{"formula": "hexagonal InGaAlP3", "sg": "P6_3mc, no. 186", "xc": "DFT (PBEsol)", "remark": "doubtful", "static permittivity": 12.2}
{"formula": "tetragonal CaMg2H6", "sg": "P4/mmm, no. 123", "case": "+0.8% biaxial strain in the (110) plane", "xc": "r²SCAN+D3(BJ)-ATM", "static permittivity": 12.0}
{"formula": "Sr2CdH6", "sg": "Fm-3m", "xc": "r²SCAN+D3(BJ)", "static permittivity": 24.9}
{"formula": "tetragonal Lu2VAsO8", "sg": "I-4m2, no. 119", "xc": "LDA+U", "static permittivity": 10.5}